Computed values

alpha-quartz O₂Si, Cuᵢ–C_{O} complex, charge +1, spin 1, about C1 symmetry, nucleus: Cu with 1 C at 1.90 Å and 3 O at 2.05 to 2.11 Å, part of the defect, 1.9 Å from the atom with the most spin by r2SCAN on HSE06 geometries (remark: transition-metal guests' couplings missed their lab check; the ground state is unsure; the orbital term is left out, and may be large) -> dipolar ⁶³Cu hyperfine coupling A_dip (A∥ = A_iso + 2A_dip) 83.0 MHz
α-Al₂O₃, Cuᵢ defect, charge +2, spin 1/2, about Ci symmetry, nucleus: Cu with 6 O at 1.93 to 2.06 Å and 2 Al at 2.25 Å, part of the defect and with the most spin by hybrid DFT (HSE06) (remark: transition-metal guests' couplings missed their lab check; the orbital term is left out, and may be large) -> dipolar ⁶³Cu hyperfine coupling A_dip (A∥ = A_iso + 2A_dip) -279 MHz